Computed values

NbPSe in Immm; r2SCAN; elastic constant (C44) 81.7 GPa; elastic constant (C55) 97.9 GPa; elastic constant (C66) 78.1 GPa
rhombohedral B<sub>2</sub>FeNiO<sub>6</sub> in R-3, rhombohedral; r²SCAN+U; elastic constant (C15) 14.0 GPa
Ag2CdGeTe3Se in Cm; r²SCAN+rVV10; elastic constant (C46) 0.1 GPa
monoclinic Co<sub>4</sub>O<sub>13</sub>Sr<sub>6</sub> in C2/m, monoclinic; r²SCAN+U; elastic constant (C44) 35.9 GPa; elastic constant (C55) 61.7 GPa; elastic constant (C66) 55.8 GPa; elastic constant (C15) 0.9 GPa; elastic constant (C25) 0.4 GPa; elastic constant (C35) -2.1 GPa
ZnV2O6 in P-1; r2SCAN; elastic constant (C44) 55.6 GPa; elastic constant (C55) 54.5 GPa; elastic constant (C66) 40.7 GPa; elastic constant (C14) 4.6 GPa; elastic constant (C15) -4.8 GPa; elastic constant (C16) -15.8 GPa
orthorhombic BaGeNi<sub>2</sub> in Pmmn, orthorhombic; r2SCAN; elastic constant (C11) 167 GPa; elastic constant (C12) 39.0 GPa; elastic constant (C13) 35.0 GPa; elastic constant (C22) 111 GPa; elastic constant (C23) 47.2 GPa; elastic constant (C33) 88.0 GPa
CuScSnSe3 in P21/m; r2SCAN; elastic constant (C46) 1.3 GPa
NbP2S6 in P1; r²SCAN+rVV10; elastic constant (C24) 0.3 GPa; elastic constant (C25) -2.3 GPa; elastic constant (C26) -0.6 GPa; elastic constant (C34) 0.3 GPa; elastic constant (C35) 0.2 GPa; elastic constant (C36) -0.3 GPa
rhombohedral Al<sub>12</sub>Ba<sub>6</sub>Bi<sub>2</sub>O<sub>27</sub> in R3, rhombohedral; r2SCAN; elastic constant (C15) 1.6 GPa
monoclinic FeGe<sub>2</sub>Y in P2<sub>1</sub>/m, monoclinic; r2SCAN; elastic constant (C11) 163 GPa; elastic constant (C12) 64.4 GPa; elastic constant (C13) 59.1 GPa; elastic constant (C22) 146 GPa; elastic constant (C23) 68.1 GPa; elastic constant (C33) 155 GPa
triclinic C<sub>26</sub>H<sub>8</sub>F<sub>2</sub>N<sub>4</sub>S<sub>4</sub> in P-1, triclinic; r²SCAN+rVV10; elastic constant (C11) 35.7 GPa; elastic constant (C12) 7.2 GPa; elastic constant (C13) 10.6 GPa; elastic constant (C22) 22.7 GPa; elastic constant (C23) 13.2 GPa; elastic constant (C33) 33.3 GPa
triclinic Nb<sub>3</sub>O<sub>24</sub>P<sub>6</sub>Ti in P1, triclinic; r²SCAN+U; elastic constant (C45) 1.9 GPa; elastic constant (C46) 5.6 GPa; elastic constant (C56) 6.0 GPa
CrSbTe in P213; r2SCAN; elastic constant (C11) 137 GPa; elastic constant (C12) 29.1 GPa; elastic constant (C44) 41.2 GPa
orthorhombic Ru<sub>5</sub>SiV<sub>2</sub> in Pbam, orthorhombic; r2SCAN; elastic constant (C44) 173 GPa; elastic constant (C55) 169 GPa; elastic constant (C66) 110 GPa
orthorhombic AgMg<sub>2</sub>Y in Cmcm, orthorhombic; r2SCAN; elastic constant (C11) 64.9 GPa; elastic constant (C12) 59.1 GPa; elastic constant (C13) 49.5 GPa; elastic constant (C22) 76.8 GPa; elastic constant (C23) 33.6 GPa; elastic constant (C33) 74.6 GPa
rhombohedral MgMnS<sub>2</sub> in R3m, rhombohedral; r2SCAN; elastic constant (C11) 92.9 GPa; elastic constant (C12) 47.3 GPa; elastic constant (C13) 41.3 GPa; elastic constant (C33) 98.4 GPa; elastic constant (C44) 17.0 GPa; elastic constant (C14) -8.2 GPa